Computed values

1. In2SeS in P63mc, at 4 GPa: PBEsol+D3 cell volume per atom 24.8 Å³/atom
2. CsCd₁₃ in Fm3̄c: PET-OMat-S (machine-learned potential) cell volume per atom 25.4 Å³/atom